Computed values

* WMoSeTe3 (P21/m), sheet, 1 layer: r2SCAN+rVV10 (remark: doubtful) electron affinity (EA) 3.63 eV
* (001) anatase-type ZrO2 surface, 13.5 Å thick film: PW91 electron affinity (EA) 2.87 eV; vs experiment: ZrO2 (phase not stated): electron affinity = 2.07 eV
* (110) Si surface, hydrogen-terminated film, 9.6 Å thick: rSCAN electron affinity (EA) 3.61 eV
* Ge2BiSbTe5 (Cm), (010) surface, 6.2 Å film: HSE06 (remark: doubtful: differences from other cells or methods may come from unequal k-meshes, smearings or other settings) electron affinity (EA) 3.76 eV
* (100) ordered In0.8Ga0.2P surface (#44), 4.1 Å thick film: optB88-vdW electron affinity (EA) 3.62 eV
* SnHfO3 (#148), sheet, 2 layers thick: PBE electron affinity (EA) 2.32 eV
* (110) PtF4 surface (#43), 6.8 Å thick film: PBE electron affinity (EA) 8.25 eV
* ordered SnS1.5Se0.5 (#8), sheet, 2 layers thick: r2SCAN+D3(BJ) (remark: doubtful) electron affinity (EA) 5.40 eV
* ordered In0.5Ga0.5N, (11-20) film, thickness t ≈ 8 Å (ordered-cell indices), Sb substitution at the outermost In sites: SCAN electron affinity (EA) 3.63 eV
* LiAgReI6 (#146), sheet, 1 ML: optB88-vdW electron affinity (EA) 5.39 eV
* ZrSnS4 (P2/m), sheet, 1 layer: r2SCAN+D3(BJ) electron affinity (EA) 6.25 eV
* HfS2 (#186), sheet, 1 ML: LDA electron affinity (EA) 5.39 eV
* (11-20) PbSnSSe surface (#160), 4.2 Å thick film: rev-vdW-DF2 electron affinity (EA) 3.59 eV
* ZnTiAs2S8 (#5), sheet, 1 ML: HSE06 electron affinity (EA) 5.22 eV
* Li2NbBiO6 (R-3), (11-20) surface, 10.4 Å film: PBEsol electron affinity (EA) 6.20 eV
* (11-20) BaMg2P2 surface (#164), 11.0 Å thick film: PBE+D4 electron affinity (EA) 2.85 eV
* (11-20) BaSnF6 surface (#148), 11.4 Å thick film: r²SCAN electron affinity (EA) 3.93 eV
* CdTiBr5Cl, sheet: AM05 electron affinity (EA) 5.47 eV
* (001) CdO surface (#225), 14.1 Å thick film: r2SCAN+D3(BJ) electron affinity (EA) 4.76 eV
* MoSTe (#186), sheet, 1 ML: LDA (remark: doubtful) electron affinity (EA) 3.56 eV
* (11-20) HfSiC2 surface (#160), 5.0 Å thick film: PBE electron affinity (EA) 3.62 eV
* HfSn3S4Se4 (#6), sheet, 1 ML: PBE (remark: doubtful) electron affinity (EA) 5.61 eV
* Janus SnSSe (P3m1), sheet, 1 layer: LDA (remark: doubtful) electron affinity (EA) 5.30 eV
* Janus PtSSe (P3m1), sheet, 1 layer: r²SCAN (remark: doubtful) electron affinity (EA) 4.90 eV
* (100) TiWO5 surface (#31), 3.8 Å thick film: revPBE electron affinity (EA) 4.02 eV
* SnSb2Te4 (#166), sheet, 2 layers thick: r²SCAN electron affinity (EA) 4.23 eV
* Al3P2As (Pmn21), (100) surface, 5.9 Å film: PBE electron affinity (EA) 5.10 eV
* rock-salt PbTe (Fm-3m), (001) surface, 19.3 Å film: rev-vdW-DF2 electron affinity (EA) 3.82 eV; vs experiment: PbTe (cubic, Fm-3m): electron affinity = 4.6 eV (298 K)
* (110) zinc-blende Sn0.5Ge0.5 surface, hydrogen-terminated film, 4.3 Å thick: PBE+D3(BJ) electron affinity (EA) 3.39 eV
* (001) scheelite-type NaReO4 surface, 11.5 Å thick film: PBEsol electron affinity (EA) 4.56 eV
* Ga4TeSeS2, neutral Te-on-Se antisite in a sheet, 32-atom cell: HSE06 (remark: doubtful) electron affinity (EA) 3.73 eV
* (100) ordered Mg0.8Zn0.2S surface (#12), 21.2 Å thick film: r²SCAN electron affinity (EA) 3.48 eV